Simulation summary

According to DFT-LDA, LaScPtSi2 in I-4m2 (remark: doubtful: it includes the strain energy of another functional's geometry) has an energy of formation of -1.02 eV/atom.
At the optPBE-vdW level, Ag2HgSnS2Se2 in Fmm2 shows an energy of formation of -0.24 eV/atom.
At the DFT-LDA level, HfSi3C4 in No. 115 shows an energy of formation of -0.09 eV/atom.
According to GGA-PBEsol, CsAgO2 in C2/c has an energy of formation of -0.73 eV/atom.
At the MACE-MPA-0 (machine-learned potential) level, Ag5Cu in No. 47 shows an energy of formation of 0.05 eV/atom.
At the PET-MAD-S 1.6 (machine-learned potential) level, Ta2Al3In in No. 69 shows an energy of formation of 0.10 eV/atom.
At the r2SCAN+SOC level, W2CGe in No. 160 shows an energy of formation of 0.26 eV/atom.
At the r2SCAN meta-GGA level, Li6YLuSb4 in No. 12 shows an energy of formation of -0.95 eV/atom.
According to HSE06 hybrid DFT, La2AgCu in No. 38 has an energy of formation of -0.20 eV/atom.
At the HSE06 hybrid DFT level, La2AlPb in No. 38 shows an energy of formation of -0.66 eV/atom.
At the r2SCAN meta-GGA level, CaSrGaSi in Amm2 shows an energy of formation of -0.56 eV/atom.
At the r2SCAN meta-GGA level, Ti2Pt2NiCuAl2 in No. 115 shows an energy of formation of -0.81 eV/atom.
According to SevenNet-l3i5 (machine-learned potential), Au2Ag2In in No. 12 has an energy of formation of -0.12 eV/atom.
At the AM05 level, SnGe2SiO8 in No. 81 (remark: doubtful: it includes the strain energy of another functional's geometry) shows an energy of formation of -1.78 eV/atom.
At the PET-OMat-S+D3(BJ) (machine-learned potential) level, MgZnGeS4 in No. 82 shows an energy of formation of -0.85 eV/atom.
According to GGA-PBEsol, Lu2InF7 in No. 65 has an energy of formation of -3.54 eV/atom.
At the HSE06 hybrid DFT level, Pb2CdSe2Te in P3m1 shows an energy of formation of -0.54 eV/atom.
According to PET-OMAD-S (machine-learned potential), CsKRb2Li4Te4 in No. 107 has an energy of formation of -1.07 eV/atom.
According to LAK, RbLiMg3O4 in No. 8 has an energy of formation of -2.51 eV/atom.
According to HSE06 hybrid DFT, Be2Zn2Se3Te in No. 160 has an energy of formation of -0.73 eV/atom.
At the HSE06 hybrid DFT level, SrGaP in No. 129 shows an energy of formation of -0.74 eV/atom.
At the MS0 level, Ti6C in No. 162 shows an energy of formation of -0.25 eV/atom.
At the HSE06 hybrid DFT level, HfTaNi2Ge4 in P4mm shows an energy of formation of -0.42 eV/atom.
At the GGA-PBEsol level, Ca4SnP in No. 123 shows an energy of formation of -0.77 eV/atom.